First-principles data

[PET-MAD-S 1.6 (machine-learned potential)] Br2CsLi (P4/nmm), (1 0 0) surface, 13.1 Å slab: surface energy = 0.19 J m⁻²
[DFT-PBE] NiPt (R-3m): magnetic moment per atom = 0.50 μB per atom [experimental value: NiPt (disordered, Fm-3m): saturation moment per atom 0.25 μB (disordered, vibrating sample magnetometer)]
[DFT-PBE] red copper oxide (Cu2O) (Pn-3m), manganese atom occupying a copper lattice site, 1 out of 16: total spin moment per cell = 4.031 μB, largest local magnetic moment (spin contribution) = 3.918 μB
[DFT-r2SCAN] GeO8Si2Sn (Pmmm) (remark: doubtful: it includes the strain energy of another functional's geometry): heat of formation = -2.23 eV/atom
[DFT-PBE] CrN2Ti (P4/mmm), (1 1 0) surface, 8.4 Å slab: DOS within ~0.2 eV of EF = 0.391 states/eV per atom, spin polarisation in the vicinity of the Fermi level = 21.37 %, largest local magnetic moment (spin contribution) = 2.332 μB
[DFT-PBE] BiCu (P63/mmc), (11-20) surface, 6.6 Å film: work function = 4.32 eV
[DFT (LDA)] NbS4V (Cmmm), (0 1 0) surface, 16.6 Å slab: DOS within ~0.2 eV of EF = 0.619 states/eV per atom
[HSE06@PBE] Ga3InSe4 (P3m1), neutral selenium interstitial, 32-atom host supercell: computed largest Eg near the Fermi energy = 1.049 eV, computed energy gap between occupied and unoccupied states = 1.049 eV
[DFT-HSE06] rock-salt ScN (Fm-3m), (001) surface, 9.0 Å film: computed minimum vertical band gap = 1.069 eV [experimental value: bulk ScN (rock-salt, Fm-3m): smallest direct gap 2.1 eV]
[DFT-r2SCAN] HfN3Ti2 (I4/mmm), neutral hafnium vacancy defect, 30-atom host supercell: DOS within ~0.4 eV of EF = 0.319 states/eV per atom
[DFT (LDA)] diantimony triselenide (Sb2Se3) (Pnma), atomically thin sheet, thickness of 3 layers: computed energy gap = 0.66 eV [experimental value: bulk Sb2Se3 (Pnma): band gap 1.15 eV]
[DFT-PBEsol] β-Sn (I41/amd), Al substituting for Sn, 6.25% Al: DOS within ~0.4 eV of EF = 0.475 states/eV per atom
[SevenNet-0 (machine-learned potential)] CuPt-ordered In2AsSb (R3m), (11-20) surface, 4.5 Å film: surface energy = 0.29 J m⁻²
[PET-OMat-S (machine-learned potential)] CGa2S (R3m), neutral gallium vacancy defect (4-fold site), vs. pure elements, 28 atoms/cell: E_f = 3.02 eV
[rev-vdW-DF2] BiGeScTe4 (R3m): average electron effective mass = 0.50 m0
[DFT-r2SCAN] HfZrTi2Si8 (Cm), Ta substituting for Ti, 12.5% Ta: DOS within ~0.4 eV of EF = 0.291 states/eV per atom
[rev-vdW-DF2] As3Nb2P (Cm), (0 1 0) surface, 5.0 Å slab (remark: doubtful: it includes the strain energy of another functional's geometry): surface energy = 1.85 J m⁻²
[PBE+D3(BJ)] GaInSeTe (R3m), atomically thin sheet, thickness of 3 layers (remark: doubtful): ionisation energy = 4.44 eV
[PBE0] lead scandium tantalum oxide (Pb2ScTaO6) (Amm2), aluminum atom occupying a lead lattice site, 1 out of 6: computed energy gap between occupied and unoccupied states = 2.460 eV, total spin moment per cell = 1 μB, largest local magnetic moment (spin contribution) = 0.240 μB
[MACE-MPA-0 (machine-learned potential)] Al3NP2 (Pm): isotropic shear modulus μ (Hill approximation) = 47.13 GPa, VRH Young's modulus = 123.1 GPa, highest Gamma-point phonon wavenumber of the calculated cell = 603.5 1/cm, Poisson's ratio (Voigt–Reuss–Hill average) = 0.305, Vickers hardness predicted by an empirical model = 7.117 GPa, polycrystalline longitudinal sound velocity = 8.031 km/s
[HSE06@PBE] Cd4S2SeTe (Cm), (010) surface, 8.6 Å film: EA = 3.94 eV
[PET-OMAD-S (machine-learned potential)] Au2CdHfSn2 (R3m) (remark: without LO-TO splitting): ω_max(Γ) = 154 1/cm
[MACE-MPA-0 (machine-learned potential)] GeSi7 (R3m), neutral germanium vacancy defect, supercell of 32 atoms, under germanium-rich conditions: E_f = 2.57 eV
[HSE06@PBE] Mo2S3Se (C2/m), atomically thin sheet, 1L nanosheet (remark: doubtful): ionisation energy = 5.65 eV